Calculated properties

transition-state theory on r2SCAN+rVV10 gives the reaction Mo(NMe2)4 → Mo(NMe2)3* + NMe2* (Mo(NMe2)4 = tetrakis(dimethylamido)molybdenum) on bare W(110) surface (supercell area 1.13 nm², p_gas = 10 Pa) (remark: this method missed its lab check on sticking probabilities; a higher saddle may lie on the way; a lower, reacted state exists; other bonds change too) a log10(k_−1/s⁻¹) for the reverse step at 250 °C of 3.6 and a log10 of the probability of reaction per gas-surface collision at 250 °C of 0.0.
transition-state theory on rev-vdW-DF2//r2SCAN+rVV10 predicts that the reaction MoOCl4 → MoOCl3* + Cl* at a full inhibitor layer of butanethiol (bound by BuSH → C4H9S* + ½ H2; 5.9 per nm²), less one molecule per cell, on bare Mo(110) (1.54 nm² cell, gas at 10 Pa) (remark: not checked against measurements; an unconfirmed saddle; the inhibitors move aside, over an unknown barrier; with estimated vibrations) has a log10(k_−1/s⁻¹) for the reverse step at 400 °C of 12.2.
transition-state theory on r2SCAN+rVV10 gives the reaction Hf(NO3)4 → HfN4O12* (with its ring open) at a full inhibitor layer of (dimethylamino)trimethylsilane (bound by SiMe3(NMe2) → SiC5H14N* + ½ H2; 1.9 per nm²) on bare Ru(0001) surface (supercell area 1.57 nm², p_gas = 10 Pa) (remark: not checked against measurements; from a constrained structure, not a true saddle; other bonds change too; the inhibitors move aside, over an unknown barrier; the rate leaves out the wait in a deeper state, so may be far too fast; the top may be a constrained point on the way into the layer; with estimated vibrations) a log10(k_−1/s⁻¹) for the reverse step at 250 °C of -23.4 and a log10 of the probability of reaction per gas-surface collision at 250 °C of 0.0.
transition-state theory on r2SCAN+rVV10 predicts that the reaction MoO2Cl2 → MoO2Cl2* (between the inhibitors) at a full inhibitor layer of acetylacetone (enol) (bound by Hacac → C5H7O2* + ½ H2; 3.4 per nm²), less one molecule per cell, on pristine TiN(100) (supercell area 1.78 nm², p_gas = 10 Pa) (remark: not checked against measurements; from a constrained structure, not a true saddle; the top may be a constrained point on the way into the layer; with estimated vibrations) has a log10(k_−1/s⁻¹) for the reverse step at 400 °C of -11.1 and a log10 of the probability of reaction per gas-surface collision at 400 °C of 0.0.
transition-state theory on rev-vdW-DF2//r2SCAN+rVV10 gives the reaction [C6H5N]H* + Mo(NtBu)2(NMe2)2 → [C6H5N]Mo(NtBu)2(NMe2)* + HNMe2 (Mo(NtBu)2(NMe2)2 = bis(tert-butylimido)bis(dimethylamido)molybdenum) at a full inhibitor layer of aniline (bound by aniline + OH* → C6H6N* + H2O; 4.5 per nm²), less one molecule per cell, on non-crystalline Al2O3 with 7.2 surface OH groups per square nanometer (supercell area 1.11 nm², p_gas = 10 Pa) (remark: not checked against measurements; one patch of a glass that a learned potential made; the slab has a lower form; with estimated vibrations) a log10(k_−1/s⁻¹) for the reverse step at 250 °C of 9.1 and a log10 of the probability of reaction per gas-surface collision at 250 °C of -31.0.